Crystal	Symmetry	System	Method	Remark	Result
monoclinic HfO2	-	substitutional Nb on the Hf site adjacent to substitutional Lu on the Hf site, charge -1, spin 1/2, about C1 symmetry, nucleus: O with 3 Hf at 2.11 to 2.27 Å and 1 Nb at 2.21 Å, 2.21 Å from the atom with the most spin	PBEsol on HSE06 geometries	-	isotropic ¹⁷O hyperfine coupling a 1.09 MHz; axial ¹⁷O hyperfine coupling b (A∥ = a + 2b) -3.39 MHz; quadrupole coupling eQVzz/h of ¹⁷O 1.00 MHz; net spin on the atom (in its Voronoi cell) 0.034 electrons
m-ZrO2	-	substitutional La on the Zr site adjacent to substitutional Hf on the Zr site, charge 0, spin 1/2, about C1 symmetry, nucleus: O with 3 Zr at 2.06 to 2.16 Å, 4.96 Å from the atom with the most spin	DD-PBE0 on HSE06 geometries	a lower, rearranged state exists	isotropic ¹⁷O hyperfine coupling a -1.86 MHz; axial ¹⁷O hyperfine coupling b (A∥ = a + 2b) -2.56 MHz; quadrupole coupling eQVzz/h of ¹⁷O -0.65 MHz; net spin on the atom (in its Voronoi cell) 0.014 electrons
alpha-Al2O3	R-3c	substitutional Ni on the Al site, charge 0, spin 1/2, about C1 symmetry, nucleus: O with 3 Al at 1.85 to 1.96 Å and 1 Ni at 1.98 Å, 1.98 Å from the atom with the most spin	r2SCAN on HSE06 geometries	in a test radical the isotropic part was over 25% off the all-electron value	isotropic ¹⁷O hyperfine coupling a -37.8 MHz; axial ¹⁷O hyperfine coupling b (A∥ = a + 2b) -9.24 MHz